When Bi2S2BrI in Pmm2, no. 25 (on the lattice of Lu2S2BrI) is calculated with HSE06+D3, the average nearest-neighbor distance ⟨d_NN⟩ is 2.790 angstrom and the average nearest-neighbor distance at the 6-coordinate Bi site is 2.813 angstrom.
When AlB2P2Sb in P3m1, no. 156 (on the lattice of GaB2P2Sb) is calculated with r²SCAN, the average nearest-neighbor distance ⟨d_NN⟩ is 2.124 angstrom and the average nearest-neighbor distance at the 4-coordinate Al site is 2.298 angstrom.